{"compound": "Sr2CoScO5", "space_group": "P21", "method": "r²SCAN+U", "gap slope with pressure [meV/GPa]": 7.4, "calculated gap slope with log volume [eV]": -0.56, "log moment slope with log volume": 0.04, "hydrostatic bulk modulus [GPa]": 74.9}
{"compound": "CaWO4", "space_group": "Cmc21", "method": "r²SCAN", "gap slope with pressure [meV/GPa]": 20.6, "calculated gap slope with log volume [eV]": -1.87, "hydrostatic bulk modulus [GPa]": 90.7, "experiment": "CaWO4 (I41/a): bulk modulus = 78 GPa; CaWO4 (scheelite, I41/a): pressure slope of the gap = -2.1 meV/GPa (direct gap)"}
{"compound": "FeNiMg14O16", "space_group": "Pmmm", "method": "r²SCAN+U", "gap slope with pressure [meV/GPa]": 5.6, "calculated gap slope with log volume [eV]": -0.95, "log moment slope with log volume": 0.07, "hydrostatic bulk modulus [GPa]": 170}
{"compound": "AlIrTiMg", "space_group": "F-43m", "method": "r²SCAN", "gap slope with pressure [meV/GPa]": 1.3, "calculated gap slope with log volume [eV]": -0.21, "calculated least direct gap slope with log volume [eV]": -1.90, "hydrostatic bulk modulus [GPa]": 161}
{"compound": "V3Mg2NaO10", "space_group": "P-1", "method": "r²SCAN", "gap slope with pressure [meV/GPa]": 27.3, "calculated gap slope with log volume [eV]": -2.09, "calculated least direct gap slope with log volume [eV]": -2.00, "hydrostatic bulk modulus [GPa]": 76.6}
{"compound": "NbNaSe2", "space_group": "P63/mmc", "method": "r²SCAN", "gap slope with pressure [meV/GPa]": 18.2, "calculated gap slope with log volume [eV]": -1.24, "calculated least direct gap slope with log volume [eV]": -2.51, "hydrostatic bulk modulus [GPa]": 68.1}
{"compound": "thallium(I) iodate", "space_group": "R3m", "method": "r²SCAN", "gap slope with pressure [meV/GPa]": -68.9, "calculated gap slope with log volume [eV]": 1.77, "calculated least direct gap slope with log volume [eV]": 1.77, "hydrostatic bulk modulus [GPa]": 25.7}
{"compound": "SnMgP2", "space_group": "I-42d", "method": "r²SCAN", "gap slope with pressure [meV/GPa]": 86.6, "calculated gap slope with log volume [eV]": -5.44, "calculated least direct gap slope with log volume [eV]": -5.44, "hydrostatic bulk modulus [GPa]": 62.9}
{"compound": "FeYO4", "space_group": "I41/amd", "method": "r²SCAN+U", "gap slope with pressure [meV/GPa]": 5.7, "calculated gap slope with log volume [eV]": -0.68, "calculated least direct gap slope with log volume [eV]": -1.19, "log moment slope with log volume": 0.30, "hydrostatic bulk modulus [GPa]": 120}
{"compound": "Pb2BaBrF5", "space_group": "P4/nmm", "method": "r²SCAN", "gap slope with pressure [meV/GPa]": -44.4, "calculated gap slope with log volume [eV]": 1.83, "calculated least direct gap slope with log volume [eV]": 0.43, "hydrostatic bulk modulus [GPa]": 41.1}
{"compound": "CdCu2SiTeSe3", "space_group": "Cm", "method": "r²SCAN", "gap slope with pressure [meV/GPa]": 57.7, "calculated gap slope with log volume [eV]": -3.63, "calculated least direct gap slope with log volume [eV]": -3.63, "hydrostatic bulk modulus [GPa]": 62.9}
{"compound": "C12H17OP", "space_group": "P21", "method": "r²SCAN+rVV10", "gap slope with pressure [meV/GPa]": -79.0, "calculated gap slope with log volume [eV]": 0.94, "calculated least direct gap slope with log volume [eV]": 0.72, "hydrostatic bulk modulus [GPa]": 11.9}
{"compound": "vacancy-ordered double perovskite Rb2TeCl6", "space_group": "Fm-3m", "method": "r²SCAN+rVV10", "gap slope with pressure [meV/GPa]": -111, "calculated gap slope with log volume [eV]": 2.00, "calculated least direct gap slope with log volume [eV]": 1.13, "hydrostatic bulk modulus [GPa]": 17.9}
{"compound": "Y2HfO5", "space_group": "Cmcm", "method": "r²SCAN", "gap slope with pressure [meV/GPa]": 14.5, "calculated gap slope with log volume [eV]": -2.23, "hydrostatic bulk modulus [GPa]": 153}
{"compound": "AgZnF3", "space_group": "Pm-3m", "method": "r²SCAN", "gap slope with pressure [meV/GPa]": -25.5, "calculated gap slope with log volume [eV]": 2.52, "calculated least direct gap slope with log volume [eV]": -1.38, "hydrostatic bulk modulus [GPa]": 98.6}
{"compound": "griceite (lithium fluoride)", "method": "r²SCAN", "gap slope with pressure [meV/GPa]": 124, "calculated gap slope with log volume [eV]": -9.63, "calculated least direct gap slope with log volume [eV]": -9.63, "hydrostatic bulk modulus [GPa]": 77.5, "experiment": "bulk modulus = 67 GPa (cubic, polycrystal, 293 K)"}